Within r2SCAN, a chlorine dopant on a selenium site (next to 1 Mg and 3 Zn) in trigonal ordered Mg0.5Zn0.5Se (P3m1) (1/18 substitution) (remark: doubtful) is found to have a substitution energy of 1.31 eV.
Within PBEsol, a copper dopant on a zinc site in cubic MoZn6 (Fm-3m) (1/24 substitution) is found to have a substitution energy of 0.86 eV.
Within LDA, a carbon dopant on a boron site in AlB2-type PuB2 (1/24 substitution) (remark: not the ground state; doubtful: it includes the strain energy of another functional's geometry) is found to have a substitution energy of 0.19 eV.
Within MACE-MPA-0 (machine-learned potential), a manganese dopant on a titanium site in trigonal TiCo2NiSi5 (P3m1) (1/4 substitution) is found to have a substitution energy of 1.05 eV.
Within PBEsol, a vanadium dopant on a platinum site in rhombohedral CuPtF6 (R-3) (1/4 substitution) is found to have a substitution energy of -8.09 eV.
Within PBEsol, Rh substituting for Si in beta-MoSi2 (P6222) (1 in 18) is found to have a substitution energy of 1.10 eV.
Within PBEsol, a fluorine dopant on an oxygen site (site 3 of 3) in monoclinic MgY2HfO6 (P2_1/c) (1/24 substitution) (remark: doubtful) is found to have a substitution energy of 2.02 eV.
Within r2SCAN, Sb substituting for Sn in TlHSnF6 (P1) (1 in 4) (remark: doubtful: it includes the strain energy of another functional's geometry) is found to have a substitution energy of 1.72 eV.
An iron dopant on a manganese site in tetragonal Sr2MnS2F2 (P-4m2) (1/4 substitution) was studied in PBEsol, where its substitution energy equals 0.78 eV.
Within HSE06, a tantalum dopant on an antimony site in famatinite Cu3SbS4 (I-42m) (1/4 substitution) (remark: doubtful: it includes the strain energy of another functional's geometry) is found to have a substitution energy of -2.78 eV.
Within HSE06, Cl substituting for Se (site 2 of 2) in La6IrP2Se3 (P-1) (1 in 9) is found to have a substitution energy of 0.58 eV.
A rubidium dopant on a potassium site in cubic K2HfTaO6 (Fm-3m) (1/8 substitution) was studied in HSE06, where its substitution energy equals 0.42 eV.
Within PBEsol, a gadolinium dopant on an yttrium site in hexagonal YCu2Zn3 (P6/mmm) (1/6 substitution) is found to have a substitution energy of 0.08 eV.
Within r2SCAN+rVV10, Zn substituting for Cu in L10 AuCu (P4/mmm) (1 in 16) is found to have a substitution energy of -0.38 eV.
A lithium dopant on a copper site in rhombohedral Ca2Pt3Cu (R-3m) (1/4 substitution) was studied in r2SCAN+rVV10, where its substitution energy equals -0.17 eV.
A mercury dopant on a copper site in orthorhombic Cs4Cu2SbBi (Amm2) (1/8 substitution) was studied in PBEsol (remark: doubtful), where its substitution energy equals -0.18 eV.
Within PBEsol, a titanium dopant on a bismuth site in eulytine-type Bi4Ge3O12 (1/8 substitution) is found to have a substitution energy of -2.40 eV.
A sodium dopant on a tantalum site in MAX-phase Ta2GaC (1/16 substitution) was studied in r2SCAN+SOC, where its substitution energy equals 2.40 eV.
An aluminum dopant on a boron site in hexagonal Ca3BPO3 (P6_3/mmc) (1/6 substitution) was studied in HSE06, where its substitution energy equals 1.71 eV.
Li substituting for Sn in SnSb2Te4 (R-3m) (1 in 4) was studied in HSE06 (remark: doubtful: it includes the strain energy of another functional's geometry), where its substitution energy equals -1.02 eV.
An iridium dopant on a tin site in tetragonal Sn2TiO4 (P4_2/mbc) (1/8 substitution) was studied in HSE06 (remark: doubtful: it includes the strain energy of another functional's geometry), where its substitution energy equals 4.18 eV.
A rubidium dopant on a barium site in hexagonal BaPt3Cu2 (P6/mmm) (1/6 substitution) was studied in PBEsol (remark: doubtful), where its substitution energy equals 2.72 eV.
Mn substituting for Ag in SrAgO2 (P4/mmm) (1 in 8) was studied in PBEsol, where its substitution energy equals -3.12 eV.
A fluorine dopant on an oxygen site (site 1 of 3) in γ-Ti3O5 (C2/c) (1/20 substitution) was studied in r2SCAN+rVV10, where its substitution energy equals 0.66 eV.